Calculations on Pt<sub>3</sub>Ni<sub>3</sub>Ti<sub>4</sub> in Amm2, #38 (periodic 1/1 multilayer) with DFT-PBEsol yield a V/N of 14 Å³ per atom. With DFT-r2SCAN, we obtain for Ni<sub>4</sub>Pt<sub>2</sub>FeMn in P-4m2, #115 (periodic 1/1 multilayer) a V/N of 12 Å³ per atom. Calculations on RhZr<sub>2</sub> in I4/mmm, #139 with MACE-MPA-0 (machine-learned potential) yield a V/N of 19 Å³ per atom. With DFT-r2SCAN, we obtain for CoZrGe in Pnma, #62 a V/N of 15 Å³ per atom. Calculations on TaMnO2F4 in P4/mmm (2 + 2 superlattice) with PET-OMat-S (machine-learned potential) (remark: not the ground state) yield a V/N of 16 Å³ per atom. Calculations on TiZrSe<sub>2</sub>S<sub>2</sub> in Cm, #8 (periodic 1/1 multilayer) with DFT (LDA) yield a V/N of 21 Å³ per atom. With DFT-HSE06, we obtain for MgCd<sub>3</sub>Se<sub>2</sub>S<sub>2</sub> in R3m, #160 (periodic 2/2 multilayer) a V/N of 27 Å³ per atom. Calculations on 1T-HfS2 in P-3m1 with PET-MAD-S 1.6+D3(BJ) (machine-learned potential) yield a V/N of 22 Å³ per atom. Calculations on Ge4N4SO in Cm with DFT-PBEsol yield a V/N of 15 Å³ per atom. Calculations on Cu<sub>2</sub>KRbC<sub>4</sub> in P-4m2, #115 (periodic 1/1 multilayer) with MS-PBEl yield a V/N of 26 Å³ per atom. With PET-OMat-S (machine-learned potential), we obtain for Ga<sub>7</sub>MgCa<sub>2</sub> in P-4m2, #115 a V/N of 21 Å³ per atom. With DFT-PBEsol, we obtain for Au<sub>3</sub>Pd<sub>3</sub>Mg<sub>2</sub> in Pmm2, #25 (periodic 1/1 multilayer) a V/N of 16 Å³ per atom. With DFT-PBEsol, we obtain for InBAl<sub>4</sub>P<sub>2</sub>Sb<sub>4</sub> in Pmm2, #25 (periodic 1/1 multilayer) a V/N of 25 Å³ per atom. With DFT-r2SCAN, we obtain for Cr<sub>2</sub>V<sub>5</sub>Nb<sub>5</sub> in Pmmm, #47 (periodic 1/1 multilayer) a V/N of 15 Å³ per atom. With optB86b-vdW, we obtain for CuLiSr<sub>2</sub>P<sub>2</sub> in Pmm2, #25 (periodic 2/2 multilayer) a V/N of 21 Å³ per atom. Calculations on PbBaBr in R-3m, #166 with DFT-r2SCAN yield a V/N of 38 Å³ per atom.